DFT-r2SCAN gives a tungsten dopant on a titanium site in TiCoPt2Al2 in No. 38 (1 in every 6 substituted) a D(E) averaged from about 0.4 eV below to about 0.4 eV above E_F of 0.522 states/eV per atom, a spin polarisation near the Fermi level of 10.88 %, a net μ_spin per cell of 7.778 μ_B and a maximum local spin moment of 1.327 μ_B. DFT-PBEsol gives RuCuAl4 in No. 97 a D(E) averaged from about 0.4 eV below to about 0.4 eV above E_F of 0.486 states/eV per atom. DFT-PBEsol predicts that a phosphorus dopant on a tellurium site in PtTe in No. 166 (+1% biaxial strain in the (0001) plane, 1/14 doping) has a D(E) averaged from about 0.4 eV below to about 0.4 eV above E_F of 0.454 states/eV per atom. DFT-PBE predicts that a tin dopant on an aluminum site (next to 6 Al and 6 Ta) in Ta2HfAlC2 in No. 187 (1 in every 6 substituted) has a D(E) averaged from about 0.4 eV below to about 0.4 eV above E_F of 0.373 states/eV per atom. DFT-PBEsol gives a phosphorus dopant on a silicon site (site 3 of 5) in SnSi5 in No. 164 (2.5% P-doped) a D(E) averaged from about 0.4 eV below to about 0.4 eV above E_F of 0.134 states/eV per atom. DFT-PBEsol gives a gallium dopant on a silicon site in orthorhombic platinum silicide in No. 62 (25% Ga-doped) a D(E) averaged from about 0.4 eV below to about 0.4 eV above E_F of 0.214 states/eV per atom. DFT (LDA) predicts that TiVO4 in No. 65 (biaxially strained by +1% in the (001) plane (tetragonal {001})) has a D(E) averaged from about 0.4 eV below to about 0.4 eV above E_F of 0.435 states/eV per atom, a spin polarisation near the Fermi level of 85.48 % and a maximum local spin moment of 1.034 μ_B. DFT-PBEsol gives a neutral Al vacancy (site 5 of 5) in WMoAl10 in P312 (36-atom cell) a D(E) averaged from about 0.4 eV below to about 0.4 eV above E_F of 0.282 states/eV per atom. vdW-DF-cx predicts that thiospinel iron indium sulfide has a D(E) averaged from about 0.4 eV below to about 0.4 eV above E_F of 0.385 states/eV per atom, a spin polarisation near the Fermi level of -96.04 % and a maximum local spin moment of 3.284 μ_B. LDA (VWN) predicts that a neutral silver-on-cadmium antisite defect in β′-AgCd (32-atom simulation cell) has a D(E) averaged from about 0.4 eV below to about 0.4 eV above E_F of 0.251 states/eV per atom. DFT-PBE gives a manganese dopant on a tin site (site 2 of 2) in SnGe2 in No. 156 (1 in every 8 substituted) a D(E) averaged from about 0.4 eV below to about 0.4 eV above E_F of 0.194 states/eV per atom, a spin polarisation near the Fermi level of 31.61 %, a net μ_spin per cell of 3.482 μ_B and a maximum local spin moment of 3.231 μ_B. DFT-r2SCAN predicts that a neutral aluminum-on-copper antisite defect (site 2 of 3) in PtCu3Al6 in No. 156 (30-atom simulation cell) has a D(E) averaged from about 0.4 eV below to about 0.4 eV above E_F of 0.248 states/eV per atom. DFT (LDA) predicts that antiperovskite Sc3AlC has a D(E) averaged from about 0.4 eV below to about 0.4 eV above E_F of 0.484 states/eV per atom. PBEsol+D3(BJ)-ATM gives Ru3Rh in Pm-3m a D(E) averaged from about 0.4 eV below to about 0.4 eV above E_F of 0.989 states/eV per atom, a G_Hill of 232.6 GPa, a modulus of elasticity (Hill average) of 571.3 GPa, a maximum phonon frequency at Γ (simulation cell) of 191.1 1/cm, a ν (Hill average) of 0.228 and an aggregate compressional wave velocity V_P of 7.181 km s⁻¹. DFT (LDA) gives a neutral vacant antimony site (site 3 of 4) in Ga3Al2AsSb4 in No. 8 (30-atom simulation cell) (remark: doubtful) a D(E) averaged from about 0.4 eV below to about 0.4 eV above E_F of 0.163 states/eV per atom. DFT-PBE gives cubic dititanium carbide a D(E) averaged from about 0.4 eV below to about 0.4 eV above E_F of 0.551 states/eV per atom. DFT-PBE predicts that OsZr in No. 221 has a D(E) averaged from about 0.4 eV below to about 0.4 eV above E_F of 0.225 states/eV per atom. DFT-PBE predicts that a neutral vacant tungsten site in HfZrW4 in No. 216 (24-atom simulation cell) has a D(E) averaged from about 0.4 eV below to about 0.4 eV above E_F of 0.730 states/eV per atom. DFT-PBEsol gives HfSiGe in No. 22 a D(E) averaged from about 0.4 eV below to about 0.4 eV above E_F of 0.314 states/eV per atom. DFT-PBE predicts that rock-salt CdTe in Fm-3m (remark: doubtful) has a D(E) averaged from about 0.4 eV below to about 0.4 eV above E_F of 0.346 states/eV per atom. DFT-PBE predicts that As substituting for Ge (site 2 of 5) in SnGe7 in Amm2 (7.14% As) has a D(E) averaged from about 0.4 eV below to about 0.4 eV above E_F of 0.161 states/eV per atom. DFT-PBE gives Co2Ni2HfZrSi4 in No. 21 a D(E) averaged from about 0.4 eV below to about 0.4 eV above E_F of 0.626 states/eV per atom, a spin polarisation near the Fermi level of 2.60 % and a maximum local spin moment of 0.410 μ_B. revTPSS predicts that a zinc dopant on a silicon site (next to 2 Mo, 6 Si and 4 Ti) in TiMoSi2 in No. 25 (1 in every 16 substituted) has a D(E) averaged from about 0.4 eV below to about 0.4 eV above E_F of 0.474 states/eV per atom. DFT-r2SCAN gives a hafnium dopant on a tantalum site in C15 TaV2 in No. 227 (1 in every 8 substituted) (remark: doubtful) a D(E) averaged from about 0.4 eV below to about 0.4 eV above E_F of 1.117 states/eV per atom. PBE+D3(BJ) gives NiTe2 in C2/m a D(E) averaged from about 0.4 eV below to about 0.4 eV above E_F of 0.541 states/eV per atom, a polarization-averaged intraband plasma energy of 5.449 eV and a ⟨ρλ⟩ (orientational average) of 12.29 10⁻¹⁶ Ω m². DFT (LDA) gives a neutral arsenic-on-antimony antisite defect in Cu2Mn2AsSb in No. 99 (24-atom simulation cell) a D(E) averaged from about 0.4 eV below to about 0.4 eV above E_F of 0.402 states/eV per atom, a spin polarisation near the Fermi level of -0.10 %, a net μ_spin per cell of 0.552 μ_B and a maximum local spin moment of 3.751 μ_B. r2SCAN+rVV10 gives TaMoSe3Te in P3m1 a D(E) averaged from about 0.4 eV below to about 0.4 eV above E_F of 0.386 states/eV per atom. DFT-PBEsol gives an oxygen dopant on a nitrogen site in delta-tungsten mononitride in No. 187 (12.5% O doping, +0.8% biaxial strain in the (0001) plane) a D(E) averaged from about 0.4 eV below to about 0.4 eV above E_F of 0.485 states/eV per atom. DFT (LDA) predicts that a neutral vacant cobalt site (site 1 of 2) in Co3NiSi8 in No. 139 (24-atom simulation cell) has a D(E) averaged from about 0.4 eV below to about 0.4 eV above E_F of 0.283 states/eV per atom. DFT-r2SCAN predicts that NbSiC2 in P3m1 has a D(E) averaged from about 0.4 eV below to about 0.4 eV above E_F of 0.339 states/eV per atom. DFT-PBEsol predicts that V substituting for Mo in HfMoN2 in P-6m2 (11.1% V) has a D(E) averaged from about 0.4 eV below to about 0.4 eV above E_F of 0.542 states/eV per atom. DFT-PBE predicts that a neutral native cobalt interstitial in tau-Ti3Co20B6 (29-atom simulation cell) has a D(E) averaged from about 0.4 eV below to about 0.4 eV above E_F of 1.052 states/eV per atom, a spin polarisation near the Fermi level of -50.88 % and a maximum local spin moment of 1.651 μ_B.